{"compound": "Al3CrO6", "space_group": "R3", "method": "r²SCAN+U", "largest atom-resolved magnetic moment [μ_B]": 2.42, "magnetization [T]": 0.00, "lowest energy among non-FM spin configurations, referenced to FM [meV per magnetic atom]": -2}
{"compound": "K5Ni2O6", "space_group": "Cm", "method": "DFT-r2SCAN", "largest atom-resolved magnetic moment [μ_B]": 1.87, "magnetization [T]": 0.00, "lowest energy among non-FM spin configurations, referenced to FM [meV per magnetic atom]": -4}